ωB97M-V/SMD//B3LYP-D4 with 12 explicit outer waters run on the aqueous equilibrium [MoO2(C2O4)(H2O)2] ⇌ [MoO2(C2O4)(OH)(H2O)]⁻ + H⁺, ligand, in any protonation state: oxalate (remark: this method missed its lab check; the method's mean absolute error on like measurements is 1.6 log units) finished: pKa value at 25 °C = -2.0, standard reaction Gibbs energy at 25 °C = -11.5 kJ mol⁻¹
ωB97M-V//ωB97X-D3(BJ) run on gas-phase dissociation SnMeBr2⁺ → SnMeBr⁺ + Br (remark: not checked against measurements) finished: fragmentation energy at 0 K = 2.79 eV
ωB97M-V//r²SCAN+rVV10 run on amorphous SiO2 with 4.1 OH/nm², (2,4-dimethylpentadienyl)(ethylcyclopentadienyl)ruthenium adsorbed on a full inhibitor layer of acetic acid (bound by AcOH + OH* → C2H3O2* + H2O; 3.4 per nm²), less one molecule per cell,, supercell area of 1.45 nm² (remark: not checked against measurements; one patch of a glass that a learned potential made; the slab has a lower form) finished: energy change on adsorption of the intact molecule (negative if bound) = -0.89 eV
PBEsol run on NiSi2, non-close-packed step running along [11-2] on the (111) surface, fluorite structure, unreconstructed, terrace ending in a whole Si-Ni-Si layer, one layer high, from the vicinal (132) surface with terraces 7.6 Å wide, second lowest-energy edge termination in PBEsol at midway chemical potentials, whose least coordinated atom is Si with 5 neighbours, with 1 more Si atom per period than the crystal and its terraces would have, mean over the Si atoms with 6 neighbours within 2.80 Å finished: outward relaxation perpendicular to the vicinal surface relative to the bulk-terminated position = -0.11 Å, average relative bond-length change Δd/d_bulk = -1.8 %
r²SCAN+rVV10 run on parallel heterobilayer of PtSe2 on ZrS2 with AbC BcA stacking, stacking sequence read from the bottom up, capital letters denote anions, lattice-matched by strain (remark: not checked against measurements) finished: E_rel (reference: AbC AbC stacking) = 16.05 meV per unit cell, interlayer gap Δz between the interfacial atomic planes = 3.135 Å, electrostatic potential difference (vacuum above minus vacuum below) = 59.1 mV, ω_shear (rigid layers) = 13.9 1/cm, interlayer breathing mode of rigid layers = 31.7 1/cm, electron transfer from the bottom layer to the top layer = -1.71 ×10¹² cm⁻²
ωB97M-V/SMD//B3LYP-D4 run on HF2⁻ attack on Si(OH)3-OH in aqueous solution with Si–O bond cleavage, extra explicit waters: 3, etchant: 1 M, mechanism: associative (remark: this method missed its lab check) finished: Gibbs energy of activation at 25 °C taken as the largest increase from the reactants or any preceding minimum = 49.1 kJ mol⁻¹, log10 k (Eyring, per bond, k in s⁻¹, 25 °C, 1 M etchant) = 4.2, log_10 of the second-order transition-state theory rate constant per bond in M⁻¹ s⁻¹ (25 °C, dilute limit) = 4.2
PBEsol run on perovskite-type CdZrO3, zero-stress R3c structure, a_pc ≤ b_pc ≤ c_pc, single domain, fixed strain, T = 0 K (remark: not checked against measurements) finished: large-signal permittivity along c over ±1 MV/cm = 28.6, P(1 MV/cm) − P(0) along c in the stiffer sense = 2.40 μC/cm2, stored energy density at 1 MV/cm along c (stiffer field polarity) = 1.20 J/cm³, field-induced polarisation along c at 1 MV/cm, softer sense = 2.50 μC/cm2, c-axis energy storage density (ESD) at 1 MV/cm for the softer polarity = 1.26 J/cm³
harmonic transition-state theory on RPBE//rev-vdW-DF2 run on *Al(C2H5)F2 → *Al(C2H5)F + *F on the Al/Ir-terminated IrAl(110) facet finished: log10(k_1/s⁻¹), forward step, T = 200 °C = 6.3, log10(k_1/s⁻¹), forward step, T = 300 °C = 7.5, log10(k_1/s⁻¹), forward step, T = 400 °C = 8.4, base-10 logarithm of the per-site reverse rate constant in s⁻¹ at 300 °C and unit coverages = 11.9, log10 of the reactive uptake coefficient per gas-surface collision at T = 300 °C = -0.3
scalar-relativistic r²SCAN run on Mg + Ba system (two neutral atoms in free space), lowest-lying electronic state obtained finished: relative energy E_rel of the second-lowest vs. the lowest electronic configuration found at 0.2 Å = 0.25 eV, relative energy E_rel of the second-lowest vs. the lowest electronic configuration found at 0.25 Å = 0.21 eV, relative energy E_rel of the second-lowest vs. the lowest electronic configuration found at 0.3 Å = 0.15 eV, relative energy E_rel of the second-lowest vs. the lowest electronic configuration found at 0.35 Å = 0.55 eV, relative energy E_rel of the second-lowest vs. the lowest electronic configuration found at 0.4 Å = 0.46 eV, relative energy E_rel of the second-lowest vs. the lowest electronic configuration found at 0.45 Å = 0.38 eV
r²SCAN run on Ga2O3 in the amorphous phase, O atom (bonded to 3 Ga; 2.85 Å from the defect) at an O vacancy (charge 0; the missing O was bonded to 3 Ga; nearest metals Ga at 1.5 Å, Ga at 1.6 Å, Ga at 2.5 Å, Ga at 3.3 Å and Ga at 3.3 Å) (remark: not checked against measurements; a learned potential made the glass; with the core hole its sign may differ) finished: ΔE_B(O 1s, initial state) with respect to the pristine-film O average = -0.30 eV, initial-state O 1s core-level shift (CLS) from the same atom's binding energy in the pristine structure = -0.28 eV
r²SCAN+rVV10//rev-vdW-DF2 run on ZrAl3 [I4/mmm], (103) surface, outer planes as cut: Al/Zr/Al/Al at depths of 0.0/0.5/0.8/1.2 Å, axes: 4.0 × 4.0 × 17.3 Å (remark: not checked against measurements) finished: electron work function = 4.29 eV [experiment: ZrAl3 (phase not stated): work function 3.31 eV (1400 K, approximate)]
r²SCAN with semicore states run on non-crystalline In–Ga–Zn oxide with [In]:[Ga]:[Zn] = 3:1:2, In atom (bonded to 6 O at 2.13 to 2.56 Å), defect-free, melt-quenched sample 3 (remark: such values missed their lab check, which had only other elements; a learned potential made the glass) finished: ¹¹⁵In NQCC (C_Q) = 196 MHz
PBEsol (partly with r²SCAN force constants) + T-matrix and Boltzmann transport run on zinc-blende BAs, point defect Ge_B, [defect] = 1×10²⁰ cm⁻³, q = +1, ignoring scattering from mobile carriers (remark: the same calculation in r2SCAN missed its lab check on dopants that give free carriers; from a small supercell, whose images affect the defect strongly) finished: average inverse relaxation time for phonon-defect scattering at 1.5 THz = 0.28 ns⁻¹, average inverse relaxation time for phonon-defect scattering at 2 THz = 1.2 ns⁻¹, average inverse relaxation time for phonon-defect scattering at 3 THz = 29 ns⁻¹, average inverse relaxation time for phonon-defect scattering at 4 THz = 97 ns⁻¹, average inverse relaxation time for phonon-defect scattering at 6 THz = 41 ns⁻¹, average inverse relaxation time for phonon-defect scattering at 8 THz = 17 ns⁻¹
HSE06 on r²SCAN geometries run on non-crystalline In–Ga–Zn oxide with [In]:[Ga]:[Zn] = 1:3:6, Ga atom (with a share of the trapped electrons; neighbours O at 1.89, 1.95 and 2.02 Å; nearest metal Zn at 2.52 Å; 1.55 Å from the defect) at an O vacancy (charge 0; the missing O was bonded to 1 Ga and 3 Zn; nearest metals Zn at 1.5 Å, Ga at 1.5 Å, Zn at 2.0 Å, Zn at 2.3 Å and Zn at 3.4 Å) (remark: such values missed their lab check; a learned potential made the glass) finished: gallium-71 quadrupolar coupling C_Q = -19.2 MHz, quadrupole asymmetry parameter η = 0.36
ωB97M-V//ωB97X-D3(BJ) run on the gas-phase dissociative ionization e⁻ + ZnHF → ZnF + H⁺ + 2 e⁻ (remark: not checked against measurements) finished: thermochemical threshold E_th(0 K) = 16.94 eV
r²SCAN+rVV10//rev-vdW-DF2 run on dissociation of adsorbed N2H4 into adsorbed NH2NH and H on Ru(0001) at an EtCp precoverage of 1.9 nm⁻², A = 1.59 nm² (remark: the same calculation in rev-vdW-DF2 missed its lab check on clean surfaces' barriers; any barrier to entering the layer is left out) finished: transition-state energy referenced to the vapour-phase reactant = -0.43 eV
PBEsol run on wurtzite AlN with Mg on 25% of the cation sites and Ti on 25% of the cation sites, stress-free, one quasi-random Al24Mg12Ti12N48 cell, single domain (remark: not checked against measurements) finished: piezoelectric stress coefficient e33 = 2.19 C m⁻², piezoelectric stress coefficient e31 = -0.61 C m⁻², piezoelectric stress coefficient e15 = -0.21 C m⁻², effective thin-film piezoelectric coefficient e31,f = -2.04 C m⁻²
harmonic transition-state theory on r²SCAN+rVV10//rev-vdW-DF2 run on Mo(C2H5)Cl4(ads) → MoCl4(ads) + C2H5(ads) on Mo(110) (remark: the same calculation in rev-vdW-DF2 missed its lab check on barriers; only an estimate, as no saddle converged; a reactant or product has no intact minimum) finished: base-10 logarithm of the per-site reverse rate constant in s⁻¹ at 300 °C and unit coverages = -5.7
DD-PBE0 on HSE06 geometries run on monoclinic HfO2 [P21/c], Mo on Hf's site, charge -1, spin 3/2, about C1 symmetry, nucleus: Hf with 7 O at 2.03 to 2.24 Å, 3.35 Å from the atom with the most spin finished: atomic spin population (Voronoi partitioning) = 0.008 electrons
a mean-field microkinetic model on optB88-vdW//rev-vdW-DF2 (worse than guessing on published processes) run on thermal ALD of Rh on Rh(211) from Rh(acac)3, then N2H4, doses: 10 Pa for 2 s then 100 Pa for 10 s, with 5 s purges, acac: acetylacetonate (remark: this model missed its lab check; every site acts as a step edge in the model; the model has no sink for the precursor's carbon, so any that stays limits growth; the window has gaps) finished: minimum ALD-window substrate temperature (50–400 °C scanned) = 225 °C
ωB97M-V//ωB97X-D3(BJ) run on O⁻ production by DEA to gas-phase CHF2O with CHF2 as the neutral fragment, parent molecule: difluoromethoxy radical (remark: not checked against measurements) finished: thermochemical threshold E_th(0 K) = 2.86 eV
r²SCAN run on non-crystalline In–Ga–Zn oxide with [In]:[Ga]:[Zn] = 2:2:1, Ga atom (bonded to 5 O; 3.96 Å from the defect) at interstitial H (charge -1; as H on metal; nearest metals In at 1.9 Å, In at 2.0 Å, In at 2.2 Å, Zn at 2.9 Å and Ga at 3.2 Å) (remark: not checked against measurements; a learned potential made the glass; usually not the lowest form at this charge; without the cell's charged background, about 0.2 eV higher per unit of positive charge; with the core hole its sign may differ) finished: ΔE_B(Ga 1s, initial state) with respect to the pristine-film Ga average = 0.32 eV, initial-state Ga 1s core-level shift (CLS) from the same atom's binding energy in the pristine structure = -0.09 eV
transition-state theory on HSE06-D3(BJ)//r²SCAN+rVV10 run on amorphous InGaZnO4 with 6.9 OH/nm², HfCl4 adsorbed on a full inhibitor layer of aniline (bound by aniline + OH* → C6H6N* + H2O; 4.3 per nm²), at a gas pressure of 10 Pa, in a 1.16 nm² simulation cell (remark: not checked against measurements; one patch of a glass that a learned potential made; the slab has a lower form; with estimated vibrations) finished: log10 of the equilibrium fractional coverage by the intact molecule at 250 °C, ignoring reactions = -7.0
r²SCAN-D4//rev-vdW-DF2 run on solid W(C4H6)(CO)4 (C4H6 has SMILES C=CC=C), molecular solid in P-1, primitive cell of 2 formula units, assumed to pack like the corresponding chromium compound (remark: the same calculation in rev-vdW-DF2 missed its lab check on differences between like compounds; melting and decomposition are ignored; this method overstates metal-organics' vapor pressures, on average over tenfold) finished: log10 vapour pressure (Pa) at 0 °C = 0.6, log10 vapour pressure (Pa) at 25 °C = 1.8, log10 vapour pressure (Pa) at 50 °C = 2.9, log10 vapour pressure (Pa) at 100 °C = 4.6, sublimation temperature at 1 Torr vapor pressure = 304 K